Calculated properties

Calculations on the (100) MgNa₂Cl₄ surface (Pbam) (17.2-Å-thick slab) with HSE06@PBE yield a calculated bandgap of 5.23 eV.

Calculations on the Se_N defect in β-TaNO (1 of 8 replaced) with PBEsol yield a lattice constant a of 5.072 Å, a lattice constant b of 5.124 Å, a lattice constant c of 5.338 Å, an average distance from the dopant site to its 4 nearest neighbors of 2.424 Å and a relative change in volume per atom of 6.616 %.